{"formula": "HfZr4CN4", "sg": "R3m", "case": "-1.5% biaxial strain in the (0001) plane", "xc": "DFT-PBE", "volume [Å³ per atom]": 12.0}
{"formula": "AgNiPCl", "sg": "R3m", "xc": "DFT-r2SCAN", "mean Fermi velocity [10⁵ m/s]": 2.283}
{"formula": "ordered AlTa0.5Nb0.5O4", "sg": "#12", "xc": "DFT-PBE", "formation energy [eV per atom]": -2.84}
{"formula": "barium lead niobium oxide BaPbNb2O6", "sg": "#123", "xc": "DFT-PBEsol", "density of states within about 0.2 eV of the Fermi level [states/eV per atom]": 0.294}
{"formula": "Cd6S3Se2Te", "sg": "#157", "case": "+3% axial strain in the [1-100] direction", "xc": "DFT-PBE", "volume [Å³ per atom]": 29.1}
{"formula": "Co3Ni3Cd2C2", "sg": "P4mm", "case": "+1% biaxial strain in the (110) plane", "xc": "DFT-PBE", "strain normal to the (110) plane [%]": -0.907}
{"formula": "Ir-Co-Ag-Al compound IrCoAgAl", "sg": "#216", "xc": "DFT-r2SCAN", "magnetic moment [μB per atom]": 0.43}
{"formula": "Cr3AsF12", "sg": "#229", "xc": "PBE+U", "largest spin moment on one atom [μB]": 2.910}
{"formula": "Ta3W2C5", "sg": "R-3m", "case": "+5.4% shear strain between [1-100] and [11-20]", "xc": "DFT-PBEsol", "mean distance to the nearest neighbour [Å]": 2.160, "shortest distance from C to its first shell of neighbours [Å]": 2.135, "longest distance from C to its first shell of neighbours [Å]": 2.256}
{"formula": "Ag2V3S6Te", "sg": "P-62m", "case": "+2.4% uniaxial strain along [1-100], other dimensions held", "xc": "DFT-PBEsol", "density of states within about 0.4 eV of the Fermi level [states/eV per atom]": 0.447, "energy relative to the unstrained cell [meV/atom]": 4.662, "uniaxial stress, positive in tension [GPa]": 3.682}
{"formula": "cubic perovskite CsCdF3", "sg": "#221", "case": "(111) biaxial strain, ε = +2%", "xc": "DFT-r2SCAN", "electron effective mass [electron masses]": 0.42}
{"formula": "Au-Cu-In compound AuCuIn", "sg": "#63", "case": "(001) biaxial strain, ε = -2%", "xc": "DFT-PBE", "density of states within about 0.2 eV of the Fermi level [states/eV per atom]": 0.274, "energy relative to the unstrained cell [meV/atom]": 5.954, "mean in-plane stress, positive in tension [GPa]": -2.638}
{"formula": "indium aluminum oxide InAlO3", "sg": "#8", "case": "(001) biaxial strain, ε = -2%", "xc": "revPBE+D3", "energy relative to the unstrained cell [meV/atom]": 5.078, "mean in-plane stress, positive in tension [GPa]": -3.527}
{"formula": "ordered In0.5Al1.5O3", "sg": "#146", "xc": "DFT-PBE", "calculated band gap [eV]": 3.74}
{"formula": "CoZn", "sg": "P-6m2", "case": "+0.75% biaxial strain in the (0001) plane", "xc": "DFT-PBE", "magnetic moment [μB per atom]": 0.67}
{"formula": "GaAsP2Se6", "sg": "#4", "xc": "PET-OMat-S (machine-learned potential)", "shear modulus (Hill average) [GPa]": 6.81, "Young's modulus (Hill average) [GPa]": 16.21, "Poisson's ratio (Hill average)": 0.190, "longitudinal speed of sound in a polycrystal [km/s]": 2.090, "transverse speed of sound in a polycrystal [km/s]": 1.293, "elastic Debye temperature [K]": 140.2}